Compound; Symmetry; Theory; Result
Nb₃Zr₂N₅; R-3m, No. 166; MACE-MPA-0 (machine-learned potential); "G_VRH 86.84 GPa; Young's modulus (Voigt–Reuss–Hill average) 237.2 GPa; C11 403.4 GPa; C12 220.5 GPa; C13 259.6 GPa; C33 363.6 GPa"
CaPbTi2O6; Pmm2; DFT-PBEsol; "G_VRH 36.11 GPa; Young's modulus (Voigt–Reuss–Hill average) 91.86 GPa"